Compound & Space group & Case & Theory & Density of states within about 0.2 eV of the Fermi level [states/eV per atom] \\
\hline
TaV$_2$Ge$_6$ & C222 & at the lattice parameters of TaNb$_2$Ge$_6$ & DFT-LDA & 0.552 \\
MgNb$_2$Si$_2$ & P4/mbm & at the lattice parameters of MgMo$_2$Si$_2$ & GGA-PBEsol & 0.688 \\